[r²SCAN+rVV10] tetragonal Cd4 S1 Se2 Te1 [No. 121]: average on-site force constant of Cd = 87 N/m, average on-site force constant of Te = 114 N/m, average on-site force constant of Se = 116 N/m, average on-site force constant of S = 122 N/m
[r²SCAN] triclinic Al11 N1 O15 [No. 1]: slope of Eg(T) at T = 300 K = -0.83 meV/K, zero-point motion correction to the bandgap = -940 meV, total bandgap shift (zero-point + thermal) at 300 K = -1046 meV, Eg(300 K) − Eg(0 K) = -106 meV, isotropic average of the electronic dielectric tensor = 3.10
[r²SCAN and HSE06] cubic F6 Ir1 Sr1 [No. 225] (remark: has imaginary modes): highest polar LO phonon frequency = 644 cm⁻¹
[r²SCAN+U] tetragonal Ba2 O6 Ta1 V1 [No. 139]: u_rms of O along c at 298 K = 0.076 angstrom, O RMS displacement ⊥ c at 298 K = 0.075 angstrom